Within HSE06, Hf on Si's site near the interface of pseudomorphic Si0.75Ge0.25 on Si(001) (depth 2.1 Å in Si0.75Ge0.25 from interface 1, 4 Si nearest neighbours) (remark: one site in one model; one charge is only metastable; includes a wider rearrangement of the stack) is found to have a transition level above valence band of Si0.75Ge0.25 (+2/0) of -0.28 eV, a transition level below conduction band of Si0.75Ge0.25 (+2/0) of 1.19 eV, a transition level above valence band of Si (+2/0) of -0.02 eV and a transition level below conduction band of Si (+2/0) of 1.14 eV.